With r2SCAN+rVV10, we obtain for BaSe₂ (barium diselenide) (I4₁/amd, no. 141) an avg. Bader charge (Ba) of 1.46 e and an avg. Bader charge (Se) of -0.73 e.